1. regular Si-Si bond with added O near the interface of Si4O5N2 on Si(001), at a depth of 1.0 Å in the Si from interface 1: hybrid DFT (HSE06) (remark: one site in one model; not checked against measurements) binding energy of O relative to a free O atom (positive if bound), charge state 0 before and after binding 7.27 eV, O detachment energy to a free atom (electron chemical potential at the Si valence band top, positive if bound) 7.27 eV, oxygen binding energy referenced to the free atom for a Fermi level in the middle of the silicon band gap (positive when bound) 7.27 eV, oxygen binding energy referenced to the free atom for a Fermi level at the silicon conduction band edge (positive when bound) 7.27 eV